Calculated properties

With r2SCAN+rVV10, we obtain for GeHgTe4Zn (space group I-4, no. 82) a net magnetization of 0.00 μ_B/atom.
With DFT (r2SCAN), we obtain for Mg2RuO4 (space group Fd-3m) a net magnetization of 0.00 μ_B/atom.
Calculations on Ti6Ga2O (space group Fm-3m) with DFT (r2SCAN) yield a net magnetization of 0.00 μ_B/atom.
With r2SCAN+rVV10, we obtain for AuCdHg (space group I4mm, no. 107) a net magnetization of 0.00 μ_B/atom.
With HSE06+D3, we obtain for K2SeTe (space group Pnma, no. 62) a net magnetization of 0.00 μ_B/atom.
Calculations on Fe4Mn5Sb2Se5 (space group I4/mmm, no. 139) with DFT (r2SCAN) (remark: the magnetic order is undecided) yield a net magnetization of 0.40 μ_B/atom.
Calculations on F7HfMnRb (space group Cmcm, no. 63) with r2SCAN+U (remark: the magnetic order is undecided) yield a net magnetization of 0.00 μ_B/atom.
Calculations on gallium(III) selenide (space group I-42d, no. 122) with hybrid DFT (HSE06) yield a net magnetization of 0.00 μ_B/atom.
With DFT (r2SCAN), we obtain for Be5H2Se4 (space group I-4, no. 82) a net magnetization of 0.00 μ_B/atom.
With r2SCANh, we obtain for BaCF4N2Ti (space group C2/m, no. 12) a net magnetization of 0.00 μ_B/atom.
Calculations on Cs2GePb (space group C2, no. 5) with r2SCAN+rVV10 yield a net magnetization of 0.00 μ_B/atom.
With DFT (r2SCAN), we obtain for BeNd2O4 (space group Pna2_1, no. 33) (remark: 4f moments left out) a net magnetization of 0.00 μ_B/atom.
With DFT (r2SCAN), we obtain for marcasite-type osmium ditelluride a net magnetization of 0.00 μ_B/atom.
Calculations on GaSe2 (space group Pnnm) with vdW-DF-cx yield a net magnetization of 0.00 μ_B/atom.
With DFT (r2SCAN), we obtain for Sc3VN4 (space group P63/mmc) a net magnetization of 0.00 μ_B/atom.
With DFT (r2SCAN), we obtain for Ga7Pt3 (space group Im-3m, no. 229) a net magnetization of 0.00 μ_B/atom.
Calculations on Br2SbSc2 (space group P-3m1, no. 164) with DFT (r2SCAN) yield a net magnetization of 0.00 μ_B/atom.
Calculations on Ru6Ag7Ge2Si3 (space group P4/mmm) with DFT (r2SCAN) yield a net magnetization of 0.00 μ_B/atom.
With r2SCAN+rVV10, we obtain for Se8Sr3 (space group P2_1/c, no. 14) a net magnetization of 0.00 μ_B/atom.
With r2SCAN0, we obtain for W2Si3O12 (space group R-3c) a net magnetization of 0.00 μ_B/atom.
Calculations on BaPdS (space group P2_13, no. 198) with DFT-PBEsol yield a net magnetization of 0.00 μ_B/atom.
With DFT-PBEsol, we obtain for H2Ni3Se (space group P4/nmm, no. 129) a net magnetization of 0.00 μ_B/atom.
Calculations on Si3N4 (space group R3c) with DFT (r2SCAN) yield a net magnetization of 0.00 μ_B/atom.
Calculations on AlN5Ti4 (space group R-3m, no. 166) with DFT (r2SCAN) yield a net magnetization of 0.00 μ_B/atom.
Calculations on Mg2RuY2 (space group I4/mmm, no. 139) with DFT (r2SCAN) yield a net magnetization of 0.00 μ_B/atom.
With DFT (r2SCAN), we obtain for LiIn5P4Te2 (space group R3m) a net magnetization of 0.00 μ_B/atom.
With r2SCAN+rVV10, we obtain for As2SeS2 (space group C2/c) a net magnetization of 0.00 μ_B/atom.
With r2SCAN+rVV10, we obtain for Cd4SeTe3 (space group P-43m, no. 215) a net magnetization of 0.00 μ_B/atom.
With hybrid DFT (HSE06), we obtain for silicon telluride (space group Cm, no. 8) a net magnetization of 0.00 μ_B/atom.
With r2SCAN+rVV10, we obtain for As2GaGe (space group P-3m1, no. 164) a net magnetization of 0.00 μ_B/atom.
With r2SCAN+rVV10, we obtain for CdAl2SiN4 (space group Pnma) a net magnetization of 0.00 μ_B/atom.
With DFT (r2SCAN), we obtain for ZnTiWO6 (space group P21) a net magnetization of 0.00 μ_B/atom.